Calculated properties

Q: What does DFT (r2SCAN) give for PrLu31O32(O2)16 (Cm)?
A: The formation enthalpy is -3.19 eV per atom.

Task: estimate the DFT (r2SCAN) result for CaAl2Si2 (P-3m1, no. 164).
Answer: formation enthalpy -0.36 eV per atom

Task: estimate the r2SCAN+rVV10 result for Rb2SeS (Cmcm, no. 63).
Answer: formation enthalpy -1.08 eV per atom

Q: What does r2SCAN+rVV10 give for CaPb3Te4 (R-3m, no. 166)?
A: The formation enthalpy is -0.83 eV per atom.

Q: What does DFT (r2SCAN) give for YB5O9 (P21/c, no. 14)?
A: The formation enthalpy is -2.83 eV per atom.

Q: What does r2SCAN+rVV10 give for Cs2Se2 (Immm, no. 71)?
A: The formation enthalpy is -1.14 eV per atom.

Task: estimate the DFT (r2SCAN) result for BaSr4O5 (R-3m, no. 166).
Answer: formation enthalpy -2.93 eV per atom

Q: What does DFT (r2SCAN) give for LaHf3N4 (R-3m, no. 166)?
A: The formation enthalpy is -1.87 eV per atom.

Task: estimate the hybrid DFT (HSE06) result for Ba4Ta2O9 (P-6).
Answer: formation enthalpy -3.04 eV per atom

Task: estimate the r2SCAN+rVV10 result for Ti3CuO (Cmcm, no. 63).
Answer: formation enthalpy -1.28 eV per atom

Task: estimate the DFT (r2SCAN) result for Mg17Al11Sn (Cm).
Answer: formation enthalpy -0.01 eV per atom

Task: estimate the r2SCAN+rVV10 result for CaCd3Se4 (P-43m).
Answer: formation enthalpy -1.02 eV per atom

Q: What does r2SCAN+rVV10 give for 1T-HfTe2?
A: The formation enthalpy is -0.98 eV per atom.

Task: estimate the DFT (r2SCAN) result for LiIr2Zn4 (I4/mmm, no. 139).
Answer: formation enthalpy -0.29 eV per atom

Task: estimate the r2SCAN+U result for Zn2MnTa2O8 (C2/c).
Answer: formation enthalpy -2.60 eV per atom

Q: What does DFT (r2SCAN) give for Ba3Al3N5 (P-1, no. 2)?
A: The formation enthalpy is -1.17 eV per atom.